Simulation summary

An O atom (bonded to 1 In, 1 Ga and 2 Zn; to 1 In, 1 Ga and 1 Zn without the defect; 2.77 Å from the defect) at an O vacancy holding two H (charge +2; as one H on metal and a hydroxyl; the missing O was bonded to 1 In and 3 Zn; nearest metals Zn at 1.9 Å, Zn at 2.0 Å, Zn at 2.4 Å, In at 2.6 Å and Ga at 3.1 Å) in a-In–Ga–Zn–O with cation ratio In:Ga:Zn = 1:1:4 was studied in r²SCAN (remark: not checked against measurements; a learned potential made the glass; without the cell's charged background, about 0.2 eV higher per unit of positive charge; with the core hole its sign may differ), where its initial-state O 1s core-level binding energy shift relative to the O average in the defect-free film equals 0.84 eV and its initial-state O 1s core-level shift (CLS) from the same atom's binding energy in the pristine structure equals 0.87 eV.
An O atom (bonded to 1 In and 2 Ga; 2.83 Å from the defect) at an O vacancy (charge 0; the missing O was bonded to 3 In and 1 Ga; nearest metals In at 2.0 Å, Ga at 2.0 Å, In at 2.2 Å, In at 2.5 Å and Zn at 3.5 Å) in amorphous InGaZnO4 of low density (4.75 g/cm³) was studied in r²SCAN (remark: not checked against measurements; a learned potential made the glass; with the core hole its sign may differ), where its initial-state O 1s core-level binding energy shift relative to the O average in the defect-free film equals -0.04 eV and its initial-state O 1s core-level shift (CLS) from the same atom's binding energy in the pristine structure equals 0.21 eV.
Within r²SCAN, an O atom (bonded to 1 In and 2 Ga; 3.51 Å from the defect) at an O vacancy holding one H (charge -1; as H on metal; the missing O was bonded to 3 In and 1 Ga; nearest metals Ga at 2.3 Å, In at 2.3 Å, In at 2.4 Å, In at 2.5 Å and Zn at 3.1 Å) in a-In–Ga–Zn–O with cation ratio In:Ga:Zn = 1:2:1 (remark: not checked against measurements; a learned potential made the glass; it may ionize in a larger cell; metals trap two of the electrons, and in HSE06 such forms are almost never as stable as charge +1; includes a lasting rearrangement of the glass; without the cell's charged background, about 0.2 eV higher per unit of positive charge; with the core hole its sign may differ) is found to have an initial-state O 1s core-level binding energy shift relative to the O average in the defect-free film of -0.32 eV and an initial-state O 1s core-level shift (CLS) from the same atom's binding energy in the pristine structure of -0.50 eV.
Within r²SCAN, an O atom (bonded to 1 Ga and 3 Zn; 2.93 Å from the defect) at interstitial H (charge -1; as a hydroxyl; nearest metals Zn at 2.5 Å, Zn at 2.6 Å, In at 2.7 Å, In at 2.9 Å and Zn at 2.9 Å) in a-In–Ga–Zn–O with cation ratio In:Ga:Zn = 2:1:3 (remark: not checked against measurements; a learned potential made the glass; it may ionize in a larger cell; metals trap two of the electrons, and in HSE06 such forms are almost never as stable as charge +1; without the cell's charged background, about 0.2 eV higher per unit of positive charge; with the core hole its sign may differ) is found to have an initial-state O 1s core-level binding energy shift relative to the O average in the defect-free film of -0.31 eV and an initial-state O 1s core-level shift (CLS) from the same atom's binding energy in the pristine structure of -0.36 eV.
Within r²SCAN, an O atom (neighbours Ga at 1.83 Å (which has 4 O), Ga at 1.96 Å (6 O), In at 2.16 Å (6 O)) in a-In-Ga-O (cation ratio In:Ga = 2:1) (quenched sample no. 2, free of defects) (remark: not checked against measurements; a learned potential made the glass) is found to have an initial-state O 1s core-level binding energy shift relative to the O average in the defect-free film of 0.47 eV.
Within r²SCAN, an O atom (neighbours In at 2.12 Å (which has 5 O), In at 2.18 Å (6 O), In at 2.22 Å (5 O), In at 2.23 Å (6 O); 2.38 Å from the defect) at an O vacancy (charge +2; the missing O was bonded to 3 In and 1 Zn; nearest metals Zn at 1.9 Å, In at 2.1 Å, In at 2.4 Å, In at 2.9 Å and In at 3.3 Å) in a-In-Zn-O (cation ratio In:Zn = 2:1) (remark: not checked against measurements; a learned potential made the glass; includes a lasting rearrangement of the glass; without the cell's charged background, about 0.2 eV higher per unit of positive charge; with the core hole its sign may differ) is found to have an initial-state O 1s core-level binding energy shift relative to the O average in the defect-free film of 0.34 eV and an initial-state O 1s core-level shift (CLS) from the same atom's binding energy in the pristine structure of 0.80 eV.
An O atom (bonded to 4 Zn; 3.73 Å from the defect) at an O vacancy holding one H (charge -1; as H on metal; the missing O was bonded to 2 Ga and 1 Zn; nearest metals Zn at 1.6 Å, Ga at 1.8 Å, Zn at 3.0 Å, Ga at 3.2 Å and Zn at 3.3 Å) in amorphous Ga-Zn oxide (Ga:Zn = 1:2) was studied in r²SCAN (remark: not checked against measurements; a learned potential made the glass; metals trap two of the electrons, and in HSE06 such forms are almost never as stable as charge +1; without the cell's charged background, about 0.2 eV higher per unit of positive charge; with the core hole its sign may differ), where its initial-state O 1s core-level binding energy shift relative to the O average in the defect-free film equals 0.09 eV and its initial-state O 1s core-level shift (CLS) from the same atom's binding energy in the pristine structure equals -0.01 eV.
An O atom (bonded to 4 In; 2.68 Å from the defect) at an O vacancy holding one H (charge -1; as H on metal; the missing O was bonded to 4 In; nearest metals In at 1.7 Å, In at 1.9 Å, In at 2.2 Å, In at 3.1 Å and In at 3.7 Å) in amorphous In-Ga-Zn oxide (In:Ga:Zn = 10:1:1) was studied in r²SCAN (remark: not checked against measurements; a learned potential made the glass; it may ionize in a larger cell; metals trap two of the electrons, and in HSE06 such forms are almost never as stable as charge +1; without the cell's charged background, about 0.2 eV higher per unit of positive charge; with the core hole its sign may differ), where its initial-state O 1s core-level binding energy shift relative to the O average in the defect-free film equals 0.07 eV and its initial-state O 1s core-level shift (CLS) from the same atom's binding energy in the pristine structure equals -0.02 eV.
An O atom (neighbours Ga at 1.86 Å (which has 4 O), Ga at 1.89 Å (5 O), Ga at 1.98 Å (4 O); 2.69 Å from the defect) at interstitial H (charge -1; as H on metal; nearest metals Ga at 1.6 Å, Ga at 2.3 Å, Ga at 2.6 Å, Ga at 2.7 Å and Ga at 3.1 Å) in Ga2O3 in the amorphous state was studied in r²SCAN (remark: not checked against measurements; a learned potential made the glass; usually not the lowest form at this charge; includes a lasting rearrangement of the glass; without the cell's charged background, about 0.2 eV higher per unit of positive charge; with the core hole its sign may differ), where its initial-state O 1s core-level binding energy shift relative to the O average in the defect-free film equals 0.40 eV and its initial-state O 1s core-level shift (CLS) from the same atom's binding energy in the pristine structure equals -0.51 eV.
An O atom (bonded to 2 In and 2 Zn; to 2 In and 1 Zn without the defect; 3.14 Å from the defect) at interstitial H (charge -1; as a hydroxyl; nearest metals In at 2.6 Å, In at 2.6 Å, Zn at 2.7 Å, In at 2.8 Å and In at 2.8 Å) in a-In–Ga–Zn–O with cation ratio In:Ga:Zn = 4:1:1 was studied in r²SCAN (remark: not checked against measurements; a learned potential made the glass; metals trap two of the electrons, and in HSE06 such forms are almost never as stable as charge +1; without the cell's charged background, about 0.2 eV higher per unit of positive charge; with the core hole its sign may differ), where its initial-state O 1s core-level binding energy shift relative to the O average in the defect-free film equals 0.04 eV and its initial-state O 1s core-level shift (CLS) from the same atom's binding energy in the pristine structure equals 0.37 eV.
An O atom (bonded to 3 Ga; 3.08 Å from the defect) at an O vacancy holding two H (charge 0; as two H on metals; the missing O was bonded to 2 Ga and 1 Zn; nearest metals Ga at 1.8 Å, Zn at 1.9 Å, Ga at 2.2 Å, Zn at 3.2 Å and Ga at 3.2 Å) in a-Ga-Zn-O (cation ratio Ga:Zn = 1:1) was studied in r²SCAN (remark: not checked against measurements; a learned potential made the glass; with the core hole its sign may differ), where its initial-state O 1s core-level binding energy shift relative to the O average in the defect-free film equals -0.06 eV and its initial-state O 1s core-level shift (CLS) from the same atom's binding energy in the pristine structure equals -0.31 eV.
An O atom (bonded to 2 In and 2 Zn; 3.42 Å from the defect) at interstitial H (charge -1; as a hydroxyl; nearest metals Zn at 2.6 Å, In at 2.7 Å, In at 2.7 Å, Zn at 2.9 Å and In at 2.9 Å) in a-In–Ga–Zn–O with cation ratio In:Ga:Zn = 2:1:2 was studied in r²SCAN (remark: not checked against measurements; a learned potential made the glass; it may ionize in a larger cell; metals trap two of the electrons, and in HSE06 such forms are almost never as stable as charge +1; without the cell's charged background, about 0.2 eV higher per unit of positive charge; with the core hole its sign may differ), where its initial-state O 1s core-level binding energy shift relative to the O average in the defect-free film equals 0.12 eV and its initial-state O 1s core-level shift (CLS) from the same atom's binding energy in the pristine structure equals -0.01 eV.
Within r²SCAN, an O atom (bonded to 1 In and 2 Ga; 3.86 Å from the defect) at interstitial H (charge +1; as a hydroxyl; nearest metals Ga at 2.3 Å, Zn at 2.4 Å, Zn at 2.7 Å, Zn at 2.7 Å and Ga at 3.2 Å) in a-In–Ga–Zn–O with cation ratio In:Ga:Zn = 1:3:2 (remark: not checked against measurements; a learned potential made the glass; without the cell's charged background, about 0.2 eV higher per unit of positive charge; with the core hole its sign may differ) is found to have an initial-state O 1s core-level binding energy shift relative to the O average in the defect-free film of 0.01 eV and an initial-state O 1s core-level shift (CLS) from the same atom's binding energy in the pristine structure of 0.01 eV.
An O atom (bonded to 1 In and 2 Ga; to 2 In and 1 Ga without the defect; 2.50 Å from the defect) at an O vacancy holding two H (charge 0; as two H on metals; the missing O was bonded to 1 In and 2 Ga; nearest metals Ga at 1.9 Å, In at 2.4 Å, In at 3.1 Å, Ga at 3.3 Å and Ga at 3.4 Å) in a-In-Ga-O (cation ratio In:Ga = 1:2) was studied in r²SCAN (remark: not checked against measurements; a learned potential made the glass; includes a lasting rearrangement of the glass; with the core hole its sign may differ), where its initial-state O 1s core-level binding energy shift relative to the O average in the defect-free film equals -0.58 eV and its initial-state O 1s core-level shift (CLS) from the same atom's binding energy in the pristine structure equals 0.02 eV.
An O atom (bonded to 3 In and 1 Ga; 3.25 Å from the defect) at interstitial H (charge +1; as a hydroxyl; nearest metals In at 2.4 Å, Ga at 2.6 Å, In at 2.7 Å, In at 2.9 Å and Ga at 3.2 Å) in a-In-Ga-O (cation ratio In:Ga = 3:1) was studied in r²SCAN (remark: not checked against measurements; a learned potential made the glass; without the cell's charged background, about 0.2 eV higher per unit of positive charge; with the core hole its sign may differ), where its initial-state O 1s core-level binding energy shift relative to the O average in the defect-free film equals 0.42 eV and its initial-state O 1s core-level shift (CLS) from the same atom's binding energy in the pristine structure equals 0.12 eV.
Within r²SCAN, an O atom (bonded to 2 In and 1 Zn; 3.52 Å from the defect) at an O vacancy (charge 0; the missing O was bonded to 3 In and 1 Zn; nearest metals In at 1.8 Å, In at 2.0 Å, Zn at 2.1 Å, In at 2.6 Å and Ga at 3.3 Å) in a-In–Ga–Zn–O with cation ratio In:Ga:Zn = 2:1:1 (remark: not checked against measurements; a learned potential made the glass; with the core hole its sign may differ) is found to have an initial-state O 1s core-level binding energy shift relative to the O average in the defect-free film of -0.44 eV and an initial-state O 1s core-level shift (CLS) from the same atom's binding energy in the pristine structure of 0.24 eV.